We ran r2SCAN meta-GGA on Ba₂CuO₃ (Immm, no. 71) and found that its average on-site force constant of Ba is 108 N/m, its average on-site force constant of Cu is 199 N/m and its average on-site force constant of O is 103 N/m.

When RhVO₄ (Cmcm, no. 63) is calculated with r2SCAN meta-GGA, the average on-site force constant of Rh is 475 N/m, the average on-site force constant of V is 717 N/m and the average on-site force constant of O is 265 N/m.

When SrTiGe₂O₇ (C2, no. 5) is calculated with r2SCAN meta-GGA, the average on-site force constant of Sr is 158 N/m, the average on-site force constant of Ti is 337 N/m, the average on-site force constant of Ge is 559 N/m and the average on-site force constant of O is 253 N/m.

We ran r2SCAN meta-GGA on K₃VO(CO₃)(O₂)₂ (Cm, no. 8) and found that its average on-site force constant of K is 42 N/m, its average on-site force constant of V is 715 N/m, its average on-site force constant of C is 899 N/m and its average on-site force constant of O is 301 N/m.

We ran r2SCAN meta-GGA on Sc₂(TeO₃)₃ (P6₃/m, no. 176) and found that its average on-site force constant of Sc is 257 N/m, its average on-site force constant of Te is 534 N/m and its average on-site force constant of O is 224 N/m.

We ran r2SCAN+U on LiMnVF₆ (P321, no. 150) and found that its average on-site force constant of Li is 55 N/m, its average on-site force constant of Mn is 155 N/m, its average on-site force constant of V is 398 N/m and its average on-site force constant of F is 112 N/m.

We ran r2SCAN meta-GGA on Nb3Co2Si (Fd-3m) and found that its average on-site force constant of Nb is 152 N/m, its average on-site force constant of Co is 177 N/m and its average on-site force constant of Si is 198 N/m.

We ran r2SCAN+rVV10 on BiAsSe (Pnma, no. 62) and found that its average on-site force constant of Bi is 93 N/m, its average on-site force constant of As is 117 N/m and its average on-site force constant of Se is 81 N/m.

We ran r2SCAN meta-GGA on Ba₂CaB₆O₁₂ (R3̄c, no. 167) and found that its average on-site force constant of Ba is 94 N/m, its average on-site force constant of Ca is 139 N/m, its average on-site force constant of B is 655 N/m and its average on-site force constant of O is 391 N/m.

When K₂Zr(NH₂)₆ (R3̄c, no. 167) is calculated with r2SCAN meta-GGA, the average on-site force constant of K is 31 N/m, the average on-site force constant of Zr is 346 N/m, the average on-site force constant of N is 554 N/m and the average on-site force constant of H is 257 N/m.

We ran r2SCAN meta-GGA on Li₂BaSiO₄ (P6₃cm, no. 185) and found that its average on-site force constant of Li is 87 N/m, its average on-site force constant of Ba is 104 N/m, its average on-site force constant of Si is 731 N/m and its average on-site force constant of O is 256 N/m.

We ran r2SCAN meta-GGA on Ba10TiRu4O20 (Fmm2) and found that its average on-site force constant of Ba is 109 N/m, its average on-site force constant of Ti is 282 N/m, its average on-site force constant of Ru is 391 N/m and its average on-site force constant of O is 124 N/m.

We ran r2SCAN+U on Y₃CrO₆ (R3̄, no. 148) and found that its average on-site force constant of Y is 262 N/m, its average on-site force constant of Cr is 323 N/m and its average on-site force constant of O is 180 N/m.

We ran r2SCAN meta-GGA on CsCl-type ZrOs and found that its average on-site force constant of Zr is 225 N/m and its average on-site force constant of Os is 214 N/m.

We ran r2SCAN+rVV10 on Sr₂MnHfSe₅ (Cmc2₁, no. 36) and found that its average on-site force constant of Sr is 69 N/m, its average on-site force constant of Mn is 114 N/m, its average on-site force constant of Hf is 131 N/m and its average on-site force constant of Se is 102 N/m.

We ran r2SCAN meta-GGA on Ba₆Sc₂W₃O₁₈ (R3̄m, no. 166) and found that its average on-site force constant of Ba is 108 N/m, its average on-site force constant of Sc is 239 N/m, its average on-site force constant of W is 649 N/m and its average on-site force constant of O is 194 N/m.